First-principles data

crystal; system; functional; remark; result
C2H2(ads) → 2 CH(ads) on Mo(321); -; r2SCAN+rVV10//rev-vdW-DF2; not checked against measurements; reaction energy (each species adsorbed separately) 0.17 eV
Si30C10O55H30 supercell representing OSG (SiCOH) with 1 terminal methyl per 3 Si; reaction Si-O + HCl → Si-Cl + H-O of one molecule with one Si-O bond, attack at Si bearing 3 O and 1 C, leaving O attached to 2 Si with a bond angle of 151°, at one 1.63 Å bond selected for a low-energy product; rev-vdW-DF2 on r2SCAN+rVV10 geometries; "the same calculation in r2SCAN+rVV10 missed its lab check on reaction energies; the glass is a bond-switching model"; reaction energy (from the free gas and the empty glass, negative if favourable) -0.35 eV
reaction C2H6* → 2 CH3* on Si-terminated ZrSi2(021) (axes c < a < b); -; r2SCAN+rVV10//rev-vdW-DF2; not checked against measurements; reaction energy (each species adsorbed separately) -1.49 eV
reaction Ru(chd)(CO)2* → Ru(chd)(CO)* + CO* on Ru/Si-terminated CsCl-type RuSi(110); chd: 1,3-cyclohexadiene; optB88-vdW//rev-vdW-DF2; this method puts whole depositions too far uphill; reaction energy (each species adsorbed separately) -0.36 eV
SiH3CH3* dissociation to SiH2CH3* + H* on Si-terminated RhSi(011), a MnP-type structure indexed with b < a < c; -; optB88-vdW//rev-vdW-DF2; not checked against measurements; reaction energy (each species adsorbed separately) -1.02 eV
*CH3N(C)CH2CNCH3 + *O → *CH3N(C)CH2CNCH2 + *OH on Ni(111); -; r2SCAN+rVV10//rev-vdW-DF2; not checked against measurements; reaction energy (each species adsorbed separately) 0.55 eV
bare RuO2(110); reaction H2 → H* + H*, 1.18 nm² cell; rev-vdW-DF2//r2SCAN+rVV10; "not checked against measurements; its electronic state is in doubt; r2SCAN+rVV10's magnetism here may be an artefact"; reaction energy (from the separated reactants to the adsorbed products) -0.95 eV
CH3CO(a) → CH3C(a) + O(a) on CoSi2(110)-Co/Si; -; r2SCAN+rVV10//rev-vdW-DF2; not checked against measurements; reaction energy (each species adsorbed separately) -1.34 eV
pristine TiN(100); reaction HfCp2Me2 → Hf(C5H5)2Me* + Me* (HfCp2Me2 = bis(cyclopentadienyl)dimethylhafnium), in-plane cell area 1.16 nm²; r2SCAN+rVV10; not checked against measurements; reaction energy (from the separated reactants to the adsorbed products) -0.34 eV
reaction Ir(cyclo[CCH2CH2CHCHCH2CH2CH])(Cp)* → Ir(Cp)* + cyclo[CCH2CH2CHCHCH2CH2CH]* on Ir(111); -; rev-vdW-DF2; this method puts whole depositions too far uphill; reaction energy (each species adsorbed separately) 0.15 eV
reaction SiCl* → Cl* + Si* on Si-terminated C49-TiSi2(021) (axes a < c < b); -; rev-vdW-DF2; not checked against measurements; reaction energy (each species adsorbed separately) -0.18 eV
monolayer MoS2, with one top S in 16 missing; etch step F2(g) → F (on 1 S) + F (on 3 Mo) (F2 breaking its F-F bond), A_cell = 1.40 nm²; HSE06-D3(BJ)//r2SCAN+rVV10; not checked against measurements; reaction energy (from the separated reactants to the product) -4.31 eV
Si(100) 2×1 with both atoms of every dimer bearing one F; "etch step (*Ge)SiF3 + *Ge-F → *Ge + *Ge + SiF4(g) (SiF4 leaving, with a neighbour's F; once the site has reacted with 2 F2; Ge in place of two of the site's Si neighbours), 1.18 nm² slab cell"; HSE06-D3(BJ)//r2SCAN+rVV10; r2SCAN+rVV10 missed its lab check on desorption; "reaction energy (to the separated products) -0.20 eV; desorption energy of the gaseous product 0.37 eV"
Al(CH3CH(CH2)CH3)(Cp)* → Al(Cp)* + CH3CH(CH2)CH3* on Al/Ni-terminated NiAl(110); -; RPBE//rev-vdW-DF2; this method puts whole depositions too far uphill; reaction energy (each species adsorbed separately) -0.21 eV
amorphous sp²-bonded BN; reaction B-N + HF → B-F + H-N of one molecule with one B-N bond, at one 1.51 Å bond picked for a low product, with the attacked B bonded to 3 N, and the leaving N to 3 B at angles of 105° and 135° to the bond; PBE0-D3(BJ) on r2SCAN+rVV10 geometries; "the same calculation in r2SCAN+rVV10 missed its lab check on reaction energies; the glass is a bond-switching model; the molecule splits at another bond first"; reaction energy (from the free gas and the empty glass, negative if favourable) -3.72 eV
the reaction Ru(Me-amd)(CO)2* → Ru(CO)2* + Me-amd* on Ru(10-11); Me-amd: N,N'-dimethylacetamidinate; optB88-vdW//rev-vdW-DF2; this method puts whole depositions too far uphill; reaction energy (each species adsorbed separately) -0.34 eV
amorphous SiO2 with 4.1×10¹⁴ OH/cm²; "reaction O-H* + MoO2Cl2 → O-MoO2Cl* + HCl at a full inhibitor layer of butylphosphonic acid (bound by BuPO3H2 + OH* → PC4H10O3* + H2O; 3.4 per nm²), less one molecule per cell,, in-plane cell area 1.45 nm²"; r2SCAN+rVV10; "not checked against measurements; one patch of a glass that a learned potential made; the slab has a lower form"; reaction energy (from the separated reactants to the adsorbed products) -0.30 eV
the reaction cyclo[C(CHCH3)CCHCHCH]* → cyclo[C(CHCH3)CCCHCH]* + H* on Si-terminated NiSi2(111); -; RPBE//rev-vdW-DF2; not checked against measurements; reaction energy (each species adsorbed separately) 0.46 eV
MoO2Br* dissociation to MoOBr* + O* over the hexagonal MoSi2(10-11) surface with Si termination; -; rev-vdW-DF2; this method puts whole depositions too far uphill; reaction energy (each species adsorbed separately) -0.07 eV
hydroxylated monoclinic HfO2(-111), with 2.3 terminal OH and 2.3 bridging OH per nm²; "reaction O-H* + (O)2Hf(NEtMe)2* → (O)3Hf(NEtMe)* + HNEtMe (later ligand exchange; following O-H* + Hf(NEtMe)4 → O-Hf(NEtMe)3* + HNEtMe and then O-H* + O-Hf(NEtMe)3* → (O)2Hf(NEtMe)2* + HNEtMe; the grafted Hf is bonded to three O of the surface), 1.31 nm² cell"; ωB97M-V//r2SCAN+rVV10; not checked against measurements; "reaction energy (to the separated products) 2.65 eV; reaction energy (to the separated products, at the best site found) 1.85 eV; reaction energy (to the adsorbed products, before desorption) 0.76 eV; desorption energy of the gaseous product 1.89 eV"
*CH2C → *CHC + *H on Mo5Si3(110) (Si-terminated); -; optB88-vdW//rev-vdW-DF2; not checked against measurements; reaction energy (each species adsorbed separately) 0.32 eV
hydroxylated (0001) surface of α-Al2O3 with a bridging OH density of 15.3 nm⁻²; "reaction O-AlMe2* + O3 → O-AlMe(CH2-OOOH)* (oxidant's insertion; following O-H* + AlMe3 → O-AlMe2* + CH4; the grafted Al is bonded to one O and one OH of the surface), in-plane supercell area 1.37 nm²"; rev-vdW-DF2//r2SCAN+rVV10; "not checked against measurements; other bonds change too"; reaction energy (from the separated reactants to the product) -2.36 eV
AlH2F(a) → AlHF(a) + H(a) on CoAl(110)-Al/Co; -; optB88-vdW//rev-vdW-DF2; this method puts whole depositions too far uphill; reaction energy (each species adsorbed separately) -0.19 eV
Al–acac bond scission (Al(acac)I2* → AlI2* + acac*) over Al/Ir-terminated IrAl(110); acac: acetylacetonate; r2SCAN+rVV10//rev-vdW-DF2; this method puts whole depositions too far uphill; reaction energy (each species adsorbed separately) 0.85 eV